Calculated properties

RPBE//rev-vdW-DF2 predicts that the MoO$_{2}$I$_{2}$/Mo(111) adsorption system (remark: the same calculation in rev-vdW-DF2 missed its lab check on binding energies; a bond is so stretched that an adsorbate may be little more than its pieces; some starts fell apart, so it may be short-lived) has a harmonic free energy of adsorption at 10 Pa (200 °C) of -3.81 eV, a harmonic free energy of adsorption at 10 Pa (300 °C) of -3.51 eV and a harmonic free energy of adsorption at 10 Pa (400 °C) of -3.22 eV.